First-principles data

tetragonal Mg<sub>2</sub>Ir<sub>2</sub>Si (100) in P4/mbm, tetragonal, 12.2 Å thin film; r2SCAN+SOC; density of states within about 0.2 eV of the Fermi level 0.402 states/eV per atom
monoclinic Pd<sub>5</sub>Se (100) in C2/m, monoclinic, 15.4 Å thin film; LDA; density of states within about 0.2 eV of the Fermi level 0.987 states/eV per atom
hexagonal Ta<sub>2</sub>Co<sub>3</sub>Si (10-10) in P6<sub>3</sub>/mmc, hexagonal, 4.2 Å thin film; HISS; density of states within about 0.2 eV of the Fermi level 0.501 states/eV per atom
cubic CaZn (110) in Pm-3m, cubic, 10.2 Å thin film; rev-vdW-DF2; density of states within about 0.2 eV of the Fermi level 0.854 states/eV per atom
trigonal Hf<sub>2</sub>VC<sub>3</sub> (10-10) in P-3m1, trigonal, 5.5 Å thin film; r2SCAN; density of states within about 0.2 eV of the Fermi level 0.284 states/eV per atom
trigonal Rh<sub>2</sub>In<sub>3</sub> in P-3m1, trigonal; TASK; density of states within about 0.2 eV of the Fermi level 0.566 states/eV per atom
Hf4CuZn3 in P4/mmm, (110) surface, 11.4 Å film; PBEsol; density of states within about 0.2 eV of the Fermi level 0.943 states/eV per atom
tetragonal Fe<sub>2</sub>Co<sub>4</sub>CGe<sub>2</sub> in I4/mmm, tetragonal; PBEsol; density of states within about 0.2 eV of the Fermi level 0.846 states/eV per atom; shear modulus (Hill average) 134.1 GPa; Young's modulus (Hill average) 343.3 GPa; elastic constant C11 450.2 GPa; elastic constant C12 160.9 GPa; elastic constant C13 170.1 GPa
hexagonal TaCrAlC (11-20) in P-6m2, hexagonal, 6.0 Å thin film; HSE06; density of states within about 0.2 eV of the Fermi level 0.280 states/eV per atom; spin polarisation near the Fermi level 2.90 %; largest spin moment on one atom 2.906 μB
hexagonal NbNi<sub>3</sub> in P6<sub>3</sub>/mmc, hexagonal; r2SCAN+rVV10; density of states within about 0.2 eV of the Fermi level 0.531 states/eV per atom
rhombohedral MgNi<sub>4</sub>P<sub>2</sub> (11-20) in R-3m, rhombohedral, 5.6 Å thin film; r2SCAN+rVV10; density of states within about 0.2 eV of the Fermi level 0.549 states/eV per atom
cubic LaYNiCu (110) in F-43m, cubic, 7.3 Å thin film; optB88-vdW; density of states within about 0.2 eV of the Fermi level 0.886 states/eV per atom
MgY<sub>4</sub>In<sub>3</sub>, (100)-oriented film, thickness ≈ 10 Å, indexed as {110} in the underlying cubic cell, Ga substituted for the outermost In; r2SCAN; density of states within about 0.2 eV of the Fermi level 0.734 states/eV per atom
rhombohedral BaPt<sub>2</sub>In (11-20) in R-3m, rhombohedral, 9.3 Å thin film; AM05 (remark: doubtful); density of states within about 0.2 eV of the Fermi level 0.437 states/eV per atom
Ta<sub>2</sub>Rh<sub>2</sub>In, (001)-oriented film, about 8 Å thick, orientation given in the ordered crystal's axes, with vanadium in place of the outermost tantalum; MS-PBEl; density of states within about 0.2 eV of the Fermi level 0.950 states/eV per atom; spin polarisation near the Fermi level 78.34 %; largest spin moment on one atom 2.098 μB
tetragonal Rh<sub>5</sub>AgIn<sub>4</sub> in P4/mmm, tetragonal; r2SCAN+rVV10; density of states within about 0.2 eV of the Fermi level 0.341 states/eV per atom